Calculated properties

Within DFT (PBEsol), the (11-20) surface of CuPt-ordered GaAlAs2 [R3m] (8.0 Å film) is found to have an ionization potential of 5.20 eV. rhombohedral Ni2TiBaSb2 [R3m, no. 160] was studied in MACE-MPA-0 (machine-learned potential), where its energy of formation equals -0.61 eV per atom. tetragonal NiCoGeSi [P4mm, no. 99] was studied in DFT (LDA), where its mean Fermi velocity equals 3.526 10⁵ m/s, its elastic constant C11 equals 213.9 GPa, its elastic constant C12 equals 217.0 GPa, its elastic constant C13 equals 138.2 GPa, its elastic constant C33 equals 401.1 GPa and its elastic constant C44 equals 115.4 GPa. A two-dimensional (2D) nanosheet of orthorhombic RuOCl2 [Immm, no. 71] (2-layer) was studied in DFT (LDA) (remark: doubtful), where its cleavage energy equals 0.17 J/m².